Calculated properties

Formula, Space group, System, Method, Remark, Absorption coefficient at 589 nm with SOC [per μm]
K3Cu3P2, Cmcm, "gap: own, wavelength: 589, thickness: 500", "r2SCAN with spin-orbit coupling, by independent particles and with the shift to r2SCAN+rVV10's gap", rough, 5.68
Sr2Ca2SbBr5, Immm, "gap: HSE06, wavelength: 589, thickness: 500", "r2SCAN with spin-orbit coupling, by independent particles and with the shift to HSE06's gap", rough, 2.04